Calculated properties

| Formula | Symmetry | Case | Functional | Result |
|---|---|---|---|---|
| Ge2SeS | Pmc21 | - | r2SCAN+rVV10 | nearest neighbours (Ge–S) 2.42 Å; nearest neighbours (Ge–Se) 2.54 Å |
| CaZn2Sb2 | P-3m1 | Ca vacancy defect, growth conditions giving the lowest defect formation energy | r2SCAN+rVV10 with HSE06 band edges | formation energy with Fermi level at valence band top (charge 0) 0.43 eV; formation energy with Fermi level at valence band top (charge -1) 0.44 eV; formation energy with Fermi level at valence band top (charge -2) 0.48 eV |
| Ga2SiS | I-42d | Si on the S site | HSE06 hybrid DFT | transition level above valence band (0/-1) 0.68 eV; transition level below conduction band (0/-1) 1.44 eV; transition level above valence band (-1/-2) 1.01 eV; transition level below conduction band (-1/-2) 1.10 eV |
| rhombohedral LaGaO3 | R-3c | Ga on La's site | r2SCAN with HSE06 band edges | zero phonon line (hole capture at charge -2) 3.11 eV; relaxation energy (hole capture at charge -2) 1.51 eV; mean phonon energy (hole capture at charge -2) 35 meV; lower bound on the Huang Rhys factor (hole capture at charge -2) 42.8; classical barrier to nonradiative capture (hole capture at charge -2) 0.42 eV; emission peak if radiative (hole capture at charge -2) 1.59 eV |